Calculated properties

rutile GeO2 (P4_2/mnm), defect pair of a substitutional Si impurity at the Ge site and a Ge-site vacancy, charge -3, spin 1/2, about C1 symmetry, nucleus: Ge with 6 O at 1.86 to 1.91 Å, 4.37 Å from the atom with the most spin by hybrid DFT (HSE06) (remark: the isotropic part lacks core polarization) => principal ⁷³Ge hyperfine value (smallest in size) 0.66 MHz, principal ⁷³Ge hyperfine value (middle in size) 0.75 MHz, principal ⁷³Ge hyperfine value (largest in size) 0.76 MHz
ferroelectric o-phase (Pca21) Hf0.5Zr0.5O2 (001) layer between two grounded W (110) contacts, 8 cation planes thick, ordered alloy, bcc W strained to fit the film, abrupt single-domain model, polarization counted from cubic fluorite, polarized from bottom to top, with one added H atom between cation planes 4 and 5 from the bottom, one per 79 Å², neutral cell by r2SCAN+rVV10 (remark: not checked against measurements) => distance from the added H to the nearest O (after relaxation) 0.97 Å, distance from the added H to the nearest Hf (after relaxation) 2.41 Å